DSH predicts that double perovskite Ba₂YSbO₆ has a calculated lowest direct bandgap of 7.074 eV.
DFT (PBEsol) gives tetragonal CdPtAl₅ [P4/mmm] a formation energy per atom of -0.24 eV/atom.
PBEsol+DMFT gives orthorhombic Fe₃Co₂ [Fmmm] a calculated band gap of 0.00 eV.
PET-OMAD-S (machine-learned potential) predicts that orthorhombic TaVNi₆ [Cmmm] ([100] axis strained uniaxially by +3%) has a mean atomic volume of 11.5 A^3/atom.
optB88-vdW gives tetragonal CaMgSe₂ [P4/mmm] a formation energy per atom of -1.80 eV/atom.
DFT (r2SCAN) gives cubic Rh₂CuGe [Fm3̄m] a c44 of 93.86 GPa, a polycrystalline Poisson's ratio ν (Hill average) of 0.345, a v_L (polycrystal) of 5.525 km/s, a transverse acoustic velocity v_T in polycrystalline form of 2.689 km/s and a θ_D^el of 381.8 K.
DFT (PBEsol) gives IrN2 [P21/c] (+0.75% uniaxial strain along [100]) a mean atomic volume of 9.1 A^3/atom.
PBEsol+D3(BJ) gives monoclinic GaAl₃N₄ [Pm] a mean atomic volume of 10.7 A^3/atom.
DFT (r2SCAN) gives monoclinic Sr₄Mg₄SiGe₃ [Pm] a maximum zone-centre phonon frequency ω_max of the modelled cell of 266.5 cm^-1 and a mixing enthalpy with respect to Pnma SrMgSi and Pnma SrMgGe of 0.027 meV per atom.
DFT (PBEsol) gives tetragonal LiBSiS₄ [I4̄] a lowest zone-centre optic mode frequency (negative when imaginary) of 123.3 cm^-1, a mean high-frequency relative permittivity of 5.428, a direction-averaged lattice contribution to the thermal conductivity at 300 K of 9.011 W m-1 K-1, a lattice thermal conductivity perpendicular to the c axis at 300 K of 8.534 W m-1 K-1, a lattice thermal conductivity κ_L along c at 300 K of 9.965 W m-1 K-1 and an average lattice thermal conductivity of the isotopically pure crystal at 300 K of 9.098 W m-1 K-1.
r2SCAN+rVV10 gives trigonal Ba₃Hf₂TiO₉ [P3̄m1] an electron effective mass of 0.75 mₑ.
PBEsol+SOC predicts that orthorhombic TaCo₃ [Fmmm] has a DOS within ~0.4 eV of E_F of 1.223 states/eV per atom, a max. atomic spin moment m_s of 0.907 μ_B and a maximum on-site orbital magnetic moment (absolute value) of 0.064 μ_B.
HISS gives orthorhombic yttrium monosilicide [Cmcm] (in the unit cell of LuSi) a DOS within ~0.2 eV of E_F of 0.375 states/eV per atom and an avg. Fermi velocity v_F of 5.767 10⁵ m/s.
OFR2 predicts that triclinic BeGa₂Te₃Se [P1] has a mean atomic volume of 26.5 A^3/atom.
MACE-MPA-0 (machine-learned potential) predicts that monoclinic Ga₂AlB₂P₅ [Cm] has a bulk modulus B of 87 GPa.
rev-vdW-DF2 predicts that monoclinic SrY₂F₈ [C2/m] ([001] axis strained uniaxially by -1%) has a mean atomic volume of 13.3 A^3/atom.
PET-MAD-S 1.6+D3(BJ) (machine-learned potential) predicts that rhombohedral GaNH₂ [R3m] has a mean atomic volume of 10.4 A^3/atom.
hybrid DFT (HSE06) gives rhombohedral HfTiNi₃W [R3m] a mean atomic volume of 14.1 A^3/atom.
hybrid DFT (HSE06) predicts that Cd2TiO4 [C2/m] has a calculated band gap of 3.47 eV.
DFT (r2SCAN) gives Sn3PbSSe2Te [Pmm2] a mean atomic volume of 28.8 A^3/atom.
DFT (PBEsol) gives hexagonal Ta₂NiAl₃ [P6₃/mmc] (at 20 gigapascals) a DOS within ~0.4 eV of E_F of 0.396 states/eV per atom.
DFT (PBEsol) predicts that Sc5Y3N8 [P4mm] has a bulk modulus B of 184 GPa.
DFT (PBEsol) predicts that rhombohedral MgScSe₂ [R3̄m] has a bulk modulus B of 74 GPa.
DFT (PBEsol) gives tetragonal Cs₂HgGeSe₄ [I4̄2m] ([110] axis strained uniaxially by -1.2%) (remark: without LO-TO splitting) a highest-frequency Γ mode without LO–TO splitting of 263 cm^-1.